First-principles data

rev-vdW-DF2 gives CH<sub>3</sub>O* dissociation to CH<sub>3</sub>* + O* on the RhAl(110) surface exposing both Al and Rh a C-O bond length in the transition state (breaking bond) of 1.96 Å, a rigid-slab imaginary frequency at the first-order saddle point, given as a positive number of 539 1/cm, a total net Bader charge of the adsorbed species in the TS geometry of -1.21 e and a change in forward activation energy on including zero-point energy of -0.13 eV.